1. ordered CdS<sub>0.5</sub>Te<sub>0.5</sub> in P3m1, +3% biaxial strain in the (0001) plane, other dimensions held: PET-OMat-S (machine-learned potential) (remark: without LO-TO splitting) top optical phonon 227 cm-1
2. ordered Sn<sub>0.25</sub>Si<sub>0.75</sub>O<sub>2</sub> in C2: RPBE mean electron mass 0.96 m_e